First-principles data

r2SCAN+rVV10 run on monoclinic C6H4BrNO3 (P21/c, No. 14) finished: C–H nearest-neighbor distance = 1.08 Å, O–N nearest-neighbor distance = 1.24 Å, shortest C–C bond length = 1.35 Å, C–O nearest-neighbor distance = 1.35 Å, C–Br nearest-neighbor distance = 1.84 Å
DFT (r2SCAN) run on monoclinic BaAu4Al (C2/m, No. 12) finished: formation energy = -0.55 eV atom⁻¹